Computed values

## monoclinic TaNi₂Se₂S in P2₁/m
r²SCAN+rVV10 results
Ni 3d partial density of states at the Fermi level per eV per Ni atom: 1.02
Ta 5d partial density of states at the Fermi level per eV per Ta atom: 0.39
Se 4p partial density of states at the Fermi level per eV per Se atom: 0.32
S 3p partial density of states at the Fermi level per eV per S atom: 0.46

## tetragonal Li₂YScAg₂In₂ in P4̄m2
r²SCAN results
L*: 74
colour parameter a*: 2
colour coordinate b*: 1
chroma in the CIE L*a*b* colour space: 3

## Mg2PtAg in P4/mmm
r²SCAN results
remark: elastically unstable
elastic stiffness constant C11: 89.3 GPa
elastic stiffness constant C12: 95.7 GPa
elastic stiffness constant C13: 87.0 GPa
elastic stiffness constant C33: 91.8 GPa
elastic stiffness constant C44: 65.1 GPa
elastic stiffness constant C66: 53.1 GPa

## tetragonal BaSrBr₂F₂ in P4mm
r²SCAN shifted to the HSE06 gap results
refractive index in the long-wavelength limit: 1.76
high-frequency dielectric constant ε_∞: 3.09
index of refraction n for 589 nm light: 1.78
birefringence in the long-wavelength limit: 0.019
589 nm birefringence: 0.021
reciprocal dispersive power: 44

## trigonal Cs₃SrZn₂F₉ in P3̄m1
r²SCAN results
formation energy: -3.08 eV/atom

## Ag3(PF6)Cl2 in C2/m
r²SCAN + spin-orbit coupling results
r2SCAN band gap with spin-orbit coupling: 2.51 eV

## rhombohedral As₂TeSe₂ in R3̄m
r²SCAN+rVV10 results
bulk modulus K: 39 GPa

## trigonal RbK₂AmV₂O₈ in P3̄m1
r²SCAN results
EFG tensor eigenvalue V_zz for Rb: -2.65 ×10²¹ V/m²
asymmetry parameter η of the Rb EFG tensor: 0.00
absolute value of the nuclear quadrupole coupling constant of rubidium: 8.57 MHz
Rb NQR frequency ν_NQR (highest line): 4.28 MHz
EFG tensor eigenvalue V_zz for K: -1.00 ×10²¹ V/m²
asymmetry parameter η of the K EFG tensor: 0.00

## orthorhombic Sc₂MgZr₃ in Cmcm
r²SCAN results
average Bader charge of Sc: 0.95 e
average Bader charge of Mg: 0.77 e
average Bader charge of Zr: -0.89 e

## tetragonal Sc₅CoPt₄ in P4/mmm
r²SCAN results
V/N: 17.3 Å3/atom

## EuThGe2O7 in C2
r²SCAN results
computed band gap in the presence of spin-orbit coupling: 0.00 eV

## KMnPO4·H2O in Pmn21
r²SCAN+U results
conduction-band effective mass: 0.48 m_e

## orthorhombic YSc₂Cu₄Ge₄ in Immm
r²SCAN results
avg. Im ε_inter for λ from 800 to 2500 nm: 20

## tetragonal Sc₂MgPt₄Al in P4/mmm
r²SCAN results
L*: 83
colour parameter a*: 0.00
colour coordinate b*: 23
chroma in the CIE L*a*b* colour space: 23

## triclinic Pd₂AsO₄ in P1̄
r²SCAN results
O 2p electron count per atom (filled states): 4.9
normalized first moment of the occupied O 2p projected density of states about E_F: -4.41 eV

## hexagonal TaNbS₄ in P6̄m2
r²SCAN+rVV10 results
plasma frequency ω_p: 1.98 eV
rms Fermi velocity ⟨v_F²⟩^(1/2): 2.65 ×10⁵ m/s
λ × ρ_0: 37.6 ×10⁻¹⁶ Ω m²
smallest principal plasma frequency: 1.09 eV
ħω_p (max): 2.29 eV
ρλ along the most favorable axis: 29.5 ×10⁻¹⁶ Ω m²